1. PbSnB2O6(0001) surface [R-3, #148]: DFT (r2SCAN) specific surface energy 0.5 J/m^2
2. Al3Zr4(10-13) surface [P6/mmm, #191]: DFT (r2SCAN) specific surface energy 2.0 J/m^2
3. Zn3K2S4(011) surface [Ibam, #72]: r²SCAN+rVV10 specific surface energy 0.5 J/m^2
4. Hf2Gd2O7(111) surface [Fd-3m, #227]: DFT (r2SCAN) specific surface energy 1.2 J/m^2
5. In3Zr2Mg(001) surface [Cmmm, #65]: DFT (r2SCAN) specific surface energy 1.4 J/m^2
6. rock salt PbSe(210) surface: r²SCAN+rVV10 specific surface energy 0.5 J/m^2
7. Ga2Ca5As6(041) surface [Pbam, #55]: DFT (r2SCAN) specific surface energy 0.7 J/m^2
8. MgRh6SiAs3 [P-6m2], (30-31) surface: DFT (r2SCAN) specific surface energy 1.5 J/m^2
9. Ni6HfSi4(10-11) surface [R-3m, #166]: DFT (r2SCAN) specific surface energy 1.9 J/m^2
10. Mg15HgTe8S8 [C2], (100) surface: DFT (r2SCAN) specific surface energy 0.6 J/m^2
11. Mn2CaF6(100) surface [P42/mnm, #136]: DFT (r2SCAN) specific surface energy 0.6 J/m^2
12. Ba3Al2N4 [Pnna], (111) surface: DFT (r2SCAN) specific surface energy 0.8 J/m^2
13. Zr5PdSb3 [P63/mcm], (0001) surface: DFT (r2SCAN) specific surface energy 1.4 J/m^2
14. AgAuZn2 [Fm-3m], (331) surface: DFT (r2SCAN) specific surface energy 1.0 J/m^2
15. In4La(001) surface [Cmmm, #65]: DFT (r2SCAN) specific surface energy 0.7 J/m^2
16. AlLaCaO4(001) surface [I4mm, #107]: DFT (r2SCAN) (remark: may be polar) specific surface energy 1.3 J/m^2
17. Zn2SnSiN4 [Pc], (010) surface: DFT (r2SCAN) specific surface energy 1.8 J/m^2
18. Ga2Cd2O5(11-23) surface [R3m, #160]: DFT (r2SCAN) specific surface energy 0.6 J/m^2
19. double perovskite Sc2MnNiO6(111) surface: r²SCAN+U specific surface energy 1.5 J/m^2
20. Hf2S3 [C2/m], (131) surface: DFT (r2SCAN) specific surface energy 0.6 J/m^2
21. Rh3Y2Ge(11-23) surface [R-3m, #166]: DFT (r2SCAN) specific surface energy 1.6 J/m^2
22. CoMn3Si(110) surface [P213, #198]: DFT (r2SCAN) specific surface energy 2.0 J/m^2
23. LaCO(201) surface [C2/m, #12]: DFT (r2SCAN) specific surface energy 0.6 J/m^2
24. Ti2AuBe2 [P4/mbm], (101) surface: DFT (r2SCAN) specific surface energy 2.6 J/m^2